hexagonal GeSi [P6$_{3}$mc], temperature: 300, doping: 20; a relaxation time of 10 fs in r²SCAN with spin-orbit coupling; peak power factor with electrons at 300 K for 10 fs: 28.5 μW/(cm K²); peak power factor with holes at 300 K for 10 fs: 4.3 μW/(cm K²)
chalcopyrite ZnSnP$_{2}$ [I$\bar{4}$2d], temperature: 300, doping: 18; a relaxation time of 10 fs in r²SCAN with spin-orbit coupling; peak power factor with electrons at 300 K for 10 fs: 21.4 μW/(cm K²); peak power factor with holes at 300 K for 10 fs: 14.7 μW/(cm K²)
monoclinic Na$_{4}$CuAgSb$_{2}$ [C2/m], temperature: 300, doping: 18; a relaxation time of 10 fs in r²SCAN with spin-orbit coupling; peak power factor with electrons at 300 K for 10 fs: 3.4 μW/(cm K²); peak power factor with holes at 300 K for 10 fs: 10.3 μW/(cm K²)